DFT results

r2SCAN+rVV10 run on bare NiAl (110) substrate, surface Ni atom (bonded to 6 Al and 3 Ni, and to S of the adsorbate; 0.1 Å below the adsorbate-free surface's top heavy atom; one of 2 alike) beside reacted COS (split into CO (on Ni) and S (on Al and Ni)), surface coverage 1.08 nm⁻² (remark: other products may be lower) finished: minimum bond distance r_min(Ni–Al) = 2.35 Å, distance from Ni to its farthest bonded Al neighbor = 2.57 Å, minimum bond distance r_min(Ni–Ni) = 2.73 Å, longest Ni–Ni bond = 2.79 Å, interatomic distance of the Ni-S bond (substrate to adsorbate) = 2.25 Å